* amorphous InGaZnO₄ quenched at 3 K/ps, O atom (bonded to 1 In and 3 Zn; 3.58 Å from the defect) at an O vacancy holding one H (charge +1; as H on metal; the missing O was bonded to 1 Ga and 3 Zn; nearest metals Ga at 1.8 Å, Zn at 1.9 Å, Zn at 2.9 Å, Zn at 3.1 Å and Ga at 3.3 Å): HSE06 on r2SCAN geometries (remark: such values missed their lab check; a learned potential made the glass; includes a lasting rearrangement of the glass) C_Q(¹⁷O) 2.91 MHz